DFT results

formula & symmetry & theory & ε$_{elec}$ from r2SCAN \\
\hline
AgMoO2(AsO4) & P212121 & DFT-r2SCAN & 4.34 \\
Pb6GeO8 & P63mc & DFT-r2SCAN & 4.50 \\
ordered CdGeAs$_{0.5}$P$_{1.5}$ & C2, monoclinic & DFT-r2SCAN & 11.54 \\
SrEr$_2$O$_4$ & Pnma, orthorhombic & DFT-r2SCAN & 3.84 \\
Cu$_3$VO$_4$ & I$\bar{4}$2m, tetragonal & DFT-r2SCAN & 10.05 \\
CuPt-ordered Ga$_{0.5}$Al$_{0.5}$As & - & DFT-r2SCAN & 9.79 \\
Sn$_3$WO$_6$ & C2/c, monoclinic & DFT-r2SCAN & 5.04 \\
Rb$_2$Zn$_3$S$_4$ & Ibam, orthorhombic & DFT-r2SCAN & 4.20 \\